the reaction HCOOH* → COOH* + H* on Ir(211); r2SCAN+rVV10//rev-vdW-DF2 (remark: the same calculation in rev-vdW-DF2 missed its lab check; the saddle is mainly another motion than the bond's breaking); reaction barrier measured from the adsorbed reactant: 0.06 eV; saddle-point energy with respect to the gaseous reactant: -1.28 eV
reaction Mo(PhEt)2* → Mo(PhEt)* + PhEt* on Mo(110) precovered with 4.6 H per nm², 1.75 nm² cell, PhEt: ethylbenzene; rev-vdW-DF2 (remark: this method missed its lab check on clean surfaces' barriers; the path may rise further; only an estimate, as no saddle converged); reaction barrier measured from the adsorbed reactant: 1.11 eV
*CHOH → *HCO + *H over Rh(111); rev-vdW-DF2 (remark: this method missed its lab check); reaction barrier measured from the adsorbed reactant: 0.54 eV
reaction Al(hfac)(CH3)* → Al(hfac)* + CH3* on Ru(0001), hfac: hexafluoroacetylacetonate; optB88-vdW//rev-vdW-DF2 (remark: the same calculation in rev-vdW-DF2 missed its lab check); reaction barrier measured from the adsorbed reactant: 0.98 eV
splitting of surface-bound CH2CH into surface-bound CH2C and one hydrogen adatom on the molybdenum/silicon-terminated (110) face of tetragonal MoSi2; optB88-vdW//rev-vdW-DF2 (remark: the same calculation in rev-vdW-DF2 missed its lab check); reaction barrier measured from the adsorbed reactant: 0.59 eV
the reaction Ta((CH3)3CN)(N(CH3)2)* → Ta((CH3)3CN)* + N(CH3)2* on N-terminated ε-TaN(10-11); optB88-vdW//rev-vdW-DF2 (remark: the same calculation in rev-vdW-DF2 missed its lab check; only an estimate, as no saddle converged); reaction barrier measured from the adsorbed reactant: 0.67 eV